[r2SCAN] TaAl (Cmmm): modulus of the aluminum nuclear quadrupole coupling e²Qq/h = 9.39 MHz, highest NQR transition frequency for Al = 2.81 MHz
[r2SCAN] NaLi₂MnH₆ (R3, no. 146): modulus of the manganese nuclear quadrupole coupling e²Qq/h = 93.7 MHz, highest NQR transition frequency for Mn = 27.7 MHz
[r2SCAN] Mg2Ni3In (P63/mmc): modulus of the nickel nuclear quadrupole coupling e²Qq/h = 12.3 MHz, highest NQR transition frequency for Ni = 6.21 MHz, indium electric field gradient (Vzz) = -14.9 ×10²¹ V/m², In quadrupolar asymmetry parameter ηQ = 0.00, modulus of the indium nuclear quadrupole coupling e²Qq/h = 279 MHz, highest NQR transition frequency for In = 46.5 MHz
[r²SCAN+rVV10] C20H20CuF6N4P (I-4): modulus of the copper nuclear quadrupole coupling e²Qq/h = 4.54 MHz, highest NQR transition frequency for Cu = 2.27 MHz, phosphorus electric field gradient (Vzz) = 0.64 ×10²¹ V/m², P quadrupolar asymmetry parameter ηQ = 0.00
[r2SCAN] Ca₂NiRhGe₂ (P4̄m2, no. 115): modulus of the nickel nuclear quadrupole coupling e²Qq/h = 11.6 MHz, highest NQR transition frequency for Ni = 5.80 MHz, rhodium electric field gradient (Vzz) = -0.93 ×10²¹ V/m², Rh quadrupolar asymmetry parameter ηQ = 0.00, germanium electric field gradient (Vzz) = -0.97 ×10²¹ V/m², Ge quadrupolar asymmetry parameter ηQ = 0.95
[r²SCAN+rVV10] TaVSe₄ (C2/m, no. 12): modulus of the vanadium nuclear quadrupole coupling e²Qq/h = 7.13 MHz, highest NQR transition frequency for V = 1.53 MHz
[r2SCAN] Zn4Ga2Al (R-3m): modulus of the aluminum nuclear quadrupole coupling e²Qq/h = 2.08 MHz, highest NQR transition frequency for Al = 0.625 MHz
[r2SCAN] La₂Au₃Al₄Sb (P4̄m2, no. 115): modulus of the antimony nuclear quadrupole coupling e²Qq/h = 242 MHz, highest NQR transition frequency for Sb = 72.6 MHz
[r2SCAN] copper magnesium tin selenide (P4̄2m, no. 111): modulus of the magnesium nuclear quadrupole coupling e²Qq/h = 0.335 MHz, highest NQR transition frequency for Mg = 0.101 MHz, tin electric field gradient (Vzz) = 0.26 ×10²¹ V/m², Sn quadrupolar asymmetry parameter ηQ = 0.00, selenium electric field gradient (Vzz) = 28.4 ×10²¹ V/m², Se quadrupolar asymmetry parameter ηQ = 0.17
[r2SCAN] Ni₃PdGa₃Al (R3, no. 146): modulus of the palladium nuclear quadrupole coupling e²Qq/h = 30.1 MHz, highest NQR transition frequency for Pd = 9.03 MHz, gallium electric field gradient (Vzz) = -6.10 ×10²¹ V/m², Ga quadrupolar asymmetry parameter ηQ = 0.33, modulus of the gallium nuclear quadrupole coupling e²Qq/h = 25.2 MHz, highest NQR transition frequency for Ga = 12.8 MHz
[r2SCAN] ScPt₆Cu (P4/mmm, no. 123): modulus of the copper nuclear quadrupole coupling e²Qq/h = 3.35 MHz, highest NQR transition frequency for Cu = 1.68 MHz
[r2SCAN] LaRuIr₂Ga₄ (R3̄m, no. 166): modulus of the ruthenium nuclear quadrupole coupling e²Qq/h = 36.6 MHz, highest NQR transition frequency for Ru = 11.0 MHz
[r2SCAN] HfCoIn₅ (P4/mmm, no. 123): modulus of the cobalt nuclear quadrupole coupling e²Qq/h = 9.54 MHz, highest NQR transition frequency for Co = 2.04 MHz
[r²SCAN+rVV10] Sr₂MgBiSb (Cmc2₁, no. 36): modulus of the bismuth nuclear quadrupole coupling e²Qq/h = 205 MHz, highest NQR transition frequency for Bi = 33.9 MHz, antimony electric field gradient (Vzz) = 10.3 ×10²¹ V/m², Sb quadrupolar asymmetry parameter ηQ = 0.51, modulus of the antimony nuclear quadrupole coupling e²Qq/h = 135 MHz, highest NQR transition frequency for Sb = 38.8 MHz
[r2SCAN] ScCo₃B (Pm3̄m, no. 221): modulus of the cobalt nuclear quadrupole coupling e²Qq/h = 74.4 MHz, highest NQR transition frequency for Co = 15.9 MHz, boron electric field gradient (Vzz) = 0.05 ×10²¹ V/m², B quadrupolar asymmetry parameter ηQ = 0.00, modulus of the boron nuclear quadrupole coupling e²Qq/h = 0.049 MHz, highest NQR transition frequency for B = 0.024 MHz
[r2SCAN] Ta₄MoAs₄ (I4/m, no. 87): modulus of the molybdenum nuclear quadrupole coupling e²Qq/h = 4.31 MHz, highest NQR transition frequency for Mo = 1.29 MHz, arsenic electric field gradient (Vzz) = 10.0 ×10²¹ V/m², As quadrupolar asymmetry parameter ηQ = 0.45, modulus of the arsenic nuclear quadrupole coupling e²Qq/h = 75.2 MHz, highest NQR transition frequency for As = 38.9 MHz
[r2SCAN] Rh₃InAl₂ (P4/mmm, no. 123): modulus of the aluminum nuclear quadrupole coupling e²Qq/h = 0.310 MHz, highest NQR transition frequency for Al = 0.093 MHz
[r2SCAN] Hf₂NiSb (P2₁/m, no. 11): modulus of the antimony nuclear quadrupole coupling e²Qq/h = 16.7 MHz, highest NQR transition frequency for Sb = 5.01 MHz
[r²SCAN+rVV10] Sr₂HgO₂I₂ (C2/m, no. 12): modulus of the oxygen nuclear quadrupole coupling e²Qq/h = 7.69 MHz, highest NQR transition frequency for O = 2.31 MHz, iodine electric field gradient (Vzz) = 5.90 ×10²¹ V/m², I quadrupolar asymmetry parameter ηQ = 0.18, modulus of the iodine nuclear quadrupole coupling e²Qq/h = 98.2 MHz, highest NQR transition frequency for I = 29.3 MHz
[r²SCAN+rVV10] SrNi (R3̄m, no. 166): modulus of the nickel nuclear quadrupole coupling e²Qq/h = 10.1 MHz, highest NQR transition frequency for Ni = 5.04 MHz
[r2SCAN] Nb₂VAuN (P4/mmm, no. 123): modulus of the vanadium nuclear quadrupole coupling e²Qq/h = 7.63 MHz, highest NQR transition frequency for V = 1.63 MHz, nitrogen electric field gradient (Vzz) = 1.17 ×10²¹ V/m², N quadrupolar asymmetry parameter ηQ = 0.00, modulus of the nitrogen nuclear quadrupole coupling e²Qq/h = 0.576 MHz, highest NQR transition frequency for N = 0.432 MHz
[r2SCAN] Ba₂NiAgN (P4/mmm, no. 123): modulus of the nitrogen nuclear quadrupole coupling e²Qq/h = 1.21 MHz, highest NQR transition frequency for N = 0.907 MHz
[r2SCAN] Sc3MgN (P21/m): modulus of the nitrogen nuclear quadrupole coupling e²Qq/h = 0.172 MHz, highest NQR transition frequency for N = 0.129 MHz
[r2SCAN] Sc₄BiSb₂ (I4̄2d, no. 122): modulus of the bismuth nuclear quadrupole coupling e²Qq/h = 109 MHz, highest NQR transition frequency for Bi = 18.2 MHz, antimony electric field gradient (Vzz) = 4.28 ×10²¹ V/m², Sb quadrupolar asymmetry parameter ηQ = 0.54, modulus of the antimony nuclear quadrupole coupling e²Qq/h = 56.1 MHz, highest NQR transition frequency for Sb = 16.0 MHz
[r2SCAN] BaBi₂Al₄O₁₂ (I4/m, no. 87): modulus of the bismuth nuclear quadrupole coupling e²Qq/h = 143 MHz, highest NQR transition frequency for Bi = 22.9 MHz, aluminum electric field gradient (Vzz) = 1.15 ×10²¹ V/m², Al quadrupolar asymmetry parameter ηQ = 0.29, modulus of the aluminum nuclear quadrupole coupling e²Qq/h = 4.06 MHz, highest NQR transition frequency for Al = 1.20 MHz
[r2SCAN] Y₃MgNi (P2₁/m, no. 11): modulus of the nickel nuclear quadrupole coupling e²Qq/h = 34.3 MHz, highest NQR transition frequency for Ni = 18.1 MHz
[r²SCAN+rVV10] Ta₃SI₇ (P3m1, no. 156): modulus of the sulfur nuclear quadrupole coupling e²Qq/h = 2.98 MHz, highest NQR transition frequency for S = 1.49 MHz
[r²SCAN+U+rVV10] Fe₂SnBr₆Cl₂ (P3̄, no. 147): modulus of the bromine nuclear quadrupole coupling e²Qq/h = 173 MHz, highest NQR transition frequency for Br = 92.8 MHz, chlorine electric field gradient (Vzz) = 9.57 ×10²¹ V/m², Cl quadrupolar asymmetry parameter ηQ = 0.00, modulus of the chlorine nuclear quadrupole coupling e²Qq/h = 18.9 MHz, highest NQR transition frequency for Cl = 9.45 MHz
[r2SCAN] Ru₂GaAs (P4/mmm, no. 123): modulus of the gallium nuclear quadrupole coupling e²Qq/h = 2.97 MHz, highest NQR transition frequency for Ga = 1.48 MHz, arsenic electric field gradient (Vzz) = 1.73 ×10²¹ V/m², As quadrupolar asymmetry parameter ηQ = 0.00, modulus of the arsenic nuclear quadrupole coupling e²Qq/h = 13.0 MHz, highest NQR transition frequency for As = 6.49 MHz
[r²SCAN+rVV10] RbBaPaSe₄ (I4mm, no. 107): modulus of the barium nuclear quadrupole coupling e²Qq/h = 31.5 MHz, highest NQR transition frequency for Ba = 15.8 MHz, protactinium electric field gradient (Vzz) = -17.1 ×10²¹ V/m², Pa quadrupolar asymmetry parameter ηQ = 0.00
[r²SCAN+rVV10] CaIn2As2 (P63/mmc): modulus of the indium nuclear quadrupole coupling e²Qq/h = 193 MHz, highest NQR transition frequency for In = 32.2 MHz, arsenic electric field gradient (Vzz) = -4.99 ×10²¹ V/m², As quadrupolar asymmetry parameter ηQ = 0.00, modulus of the arsenic nuclear quadrupole coupling e²Qq/h = 37.5 MHz, highest NQR transition frequency for As = 18.8 MHz
[r²SCAN+U] NiTa₂Te₂O₁₀ (P1̄, no. 2): modulus of the tantalum nuclear quadrupole coupling e²Qq/h = 1463 MHz, highest NQR transition frequency for Ta = 305 MHz, tellurium electric field gradient (Vzz) = -51.0 ×10²¹ V/m², Te quadrupolar asymmetry parameter ηQ = 0.24